First-principles data

Within MS2, AuCa₂Sb (space group Fm-3m, No. 225) is found to have a ΔEf of -0.87 eV per atom.
Within optB88-vdW, Ni₂RuPtSi₂ (space group P4mm, No. 99) (remark: doubtful: it includes the strain energy of another functional's geometry) is found to have a ΔEf of -0.47 eV per atom.
Within DFT-r2SCAN, TlK₂CsCl₄ (space group P2/m, No. 10) (+0.8% biaxial strain in the (001) plane) is found to have an elastic strain energy of 0.276 meV/atom and an average in-plane stress (tensile positive) of 0.159 GPa.
ordered Cd₀.₂₅Zn₀.₇₅S (space group P-4m2, No. 115) was studied in DFT-PBEsol, where its lowest ω_opt(Γ) (< 0 if imaginary) equals 55.33 cm-1.
V₂SiO₅ (space group I4₁/amd, No. 141) was studied in DFT-r2SCAN, where its lattice parameter along the a axis equals 5.362 Å, its lattice constant c equals 12.42 Å, its crystallographic density Dx equals 3.906 g/cm3, its nearest-neighbor distance averaged over all atoms equals 1.769 Å, its shortest center-to-vertex distance in the O coordination polyhedron equals 1.622 Å and its longest center-to-vertex distance in the O coordination polyhedron equals 2.051 Å.
Al₅CoY (space group P4/mmm, No. 123) (+3% uniaxial strain along [100]) was studied in DFT-HSE06, where its calculated VBM–CBM gap equals 0.00 eV.
Within PET-MAD-S 1.6 (machine-learned potential), Sr₆AsN (space group C2/m, No. 12) is found to have a Hill shear modulus of 12.10 GPa, a Hill-averaged Young's modulus of 30.23 GPa, a ν (Hill average) of 0.249, a vL (polycrystal) of 3.360 km s⁻¹, a speed of sound (shear waves, polycrystal) of 1.943 km s⁻¹ and a Debye temperature from elastic constants of 188.1 K.
CdAu₂SiSe₃Te (space group Cm, No. 8) was studied in CAM-B3LYP, where its calculated VBM–CBM gap equals 3.06 eV.